Computed values

rev-vdW-DF2 run on RhI3 adsorbed on the Rh(111) surface finished: minimum Rh-Rh bond length between adsorbate and surface = 2.64 angstrom, d_min(I–Rh), adsorbate I to surface Rh = 2.65 angstrom, longest Rh-I bond length in the adsorbate = 2.69 angstrom